When orthorhombic AlGa₂Sb₃ in Imm2, orthorhombic (at 8 GPa) is calculated with DFT (r2SCAN), the volume is 26.0 Å³/atom.
When monoclinic Pt₅IrGe₂Si in Pm, monoclinic is calculated with MACE-MPA-0 (machine-learned potential), the volume is 15.4 Å³/atom.